crystal  symmetry  system  theory  remark  formation energy [eV]
trigonal ordered MoS$_{1.5}$Te$_{0.5}$  P3m1, #156  neutral v$_\text{S}$ center (site 2 of 3), 24-atom cell, from the pure elements  PET-OMat-S (machine-learned potential)  doubtful: it includes the strain energy of another functional's geometry  3.02
hexagonal In$_{6}$GaSb  P-6m2, #187  neutral H$_\text{i}$ center, 24-atom cell, from the pure elements  SevenNet-l3i5 (machine-learned potential)  -  0.24
Si3CGe2  Cm  neutral Ge-on-Si antisite (next to 1 C), 30-atom cell, from the pure elements  PET-MAD-S 1.6 (machine-learned potential)  -  0.36
trigonal TiMoS$_{3}$Se  P3m1, #156  neutral H$_\text{i}$ center, 24-atom cell, from the pure elements  r²SCAN+D3(BJ)  -  0.18
tetragonal RbMg$_{2}$AsSe  I-4m2, #119  neutral v$_\text{As}$ center, under -1% of biaxial strain in the (001) plane (on the ordered crystal's own axes), 25-atom cell, from the pure elements  GGA-PBEsol  -  2.57
rocksalt ZrN  -  neutral v$_\text{N}$ center, 32-atom cell, Zr-rich  r²SCAN  -  -0.28
Janus PtSSe  P3m1  neutral S vacancy, 27-atom cell, from the pure elements  PET-MAD-S 1.6 (machine-learned potential)  doubtful: it includes the strain energy of another functional's geometry  1.91
trigonal ordered Mg$_{0.5}$Zn$_{0.5}$O  P3m1, #156  neutral v$_\text{O}$ center (site 1 of 6), 48-atom cell, from the pure elements  GGA-PBEsol  -  6.68
Zr3Ge3N8  R-3m  neutral Zr vacancy (4-fold site), 28-atom cell, from the pure elements  GGA-PBE  doubtful: it includes the strain energy of another functional's geometry  10.46
tetragonal CaFCl  P4/nmm, #129  neutral v$_\text{Cl}$ center, under +0.75% of biaxial strain in the (001) plane, 24-atom cell, from the pure elements  DFT-LDA  -  4.85
cubic Ta$_{4}$Co$_{2}$N  Fd-3m, #227  neutral H$_\text{i}$ center, 28-atom cell, from the pure elements  r²SCAN  doubtful  0.22
orthorhombic Hf$_{2}$TiCN$_{2}$  Imm2, #44  neutral C$_\text{N}$ center (site 2 of 2), 30-atom cell, from the pure elements  r²SCAN  doubtful: it includes the strain energy of another functional's geometry  1.68
ilmenite-type ZnSiO$_{3}$  -  neutral Si$_\text{Zn}$ center, 40-atom cell, from the pure elements  r²SCAN  -  3.18
rhombohedral CaCN$_{2}$  R-3m, #166  neutral v$_\text{Ca}$ center, 32-atom cell, from the pure elements  RPBE  doubtful: it includes the strain energy of another functional's geometry  7.43
trigonal SrAl$_{2}$Si$_{2}$  P-3m1, #164  neutral Sr$_\text{i}$ center, 30-atom cell, from the pure elements  LAK  doubtful: it includes the strain energy of another functional's geometry  3.24
orthorhombic SrTiO$_{3}$  Amm2, #38  neutral v$_\text{Ti}$ center, 30-atom cell, from the pure elements  SevenNet-0 (machine-learned potential)  -  14.29
orthorhombic MgZnSiO$_{4}$  I2$_{1}$2$_{1}$2$_{1}$, #24  neutral v$_\text{Zn}$ center, 28-atom cell, from the pure elements  PBE+D3  doubtful: it includes the strain energy of another functional's geometry  6.68
orthorhombic WTi$_{3}$O$_{8}$  Cmmm, #65  neutral v$_\text{O}$ center (site 2 of 3), 24-atom cell, from the pure elements  PW91  -  5.41
orthorhombic LiCH$_{3}$S$_{3}$  Pna2$_{1}$, #33  neutral v$_\text{C}$ center, 64-atom cell, from the pure elements  r²SCAN+rVV10  doubtful: it includes the strain energy of another functional's geometry  -0.39
trigonal Si$_{2}$CGe  P3m1, #156  neutral v$_\text{Ge}$ center, 36-atom cell, from the pure elements  r²SCAN+D3(BJ)  doubtful: it includes the strain energy of another functional's geometry  -0.86
W3MoS4Se4  Pm  neutral Se vacancy (site 1 of 4), 24-atom cell, from the pure elements  PBE+D3(BJ)  -  2.93
rhombohedral InGaO$_{3}$  R3c, #161  neutral v$_\text{In}$ center, 40-atom cell, from the pure elements  r²SCAN  doubtful: it includes the strain energy of another functional's geometry  9.30
monoclinic ordered Sn$_{0.5}$Ge$_{0.5}$Te  Pm, #6  neutral Te$_\text{Ge}$ center (site 1 of 2), 24-atom cell, from the pure elements  GGA-PBEsol  -  0.92
PbHgS2  R3m  neutral Hg-on-Pb antisite, 28-atom cell, from the pure elements  PET-OMat-S (machine-learned potential)  -  0.82
InGaN2  P3m1  neutral Ga vacancy, under -1% of biaxial strain in the (0001) plane (on the ordered crystal's own axes), 36-atom cell, from the pure elements  PET-OMat-S+D3(BJ) (machine-learned potential)  -  7.06
Hf2ZrSe6  C2/m  neutral Se vacancy (next to 1 Hf and 2 Zr), 27-atom cell, from the pure elements  r²SCAN+D3(BJ)  -  3.70
NbS$_{2}$  -  neutral v$_\text{S}$ center in a sheet, 36-atom cell, S-rich  PW91  -  1.81
AuGaGeSe4  I-4  neutral Ge-on-Se antisite, 35-atom cell, from the pure elements  GGA-PBE  -  1.51
monoclinic ordered Mg$_{0.8}$Cd$_{0.2}$S  Cm, #8  neutral Li$_\text{i}$ center, 30-atom cell, from the pure elements  PET-OMat-S (machine-learned potential)  -  -0.16
HfTi2GeO8  Pmmm  neutral O vacancy (next to 2 Ge and 1 Ti), 36-atom cell, from the pure elements  MACE-MPA-0 (machine-learned potential)  -  3.31
trigonal In$_{6}$PAs$_{3}$Sb$_{2}$  P3m1, #156  neutral As$_\text{In}$ center (site 1 of 6), 36-atom cell, from the pure elements  DFT-LDA  doubtful: it includes the strain energy of another functional's geometry  0.45
BAl3P2As2  P3m1  neutral P-on-Al antisite (next to 4 As), 32-atom cell, from the pure elements  SevenNet-l3i5 (machine-learned potential)  -  1.51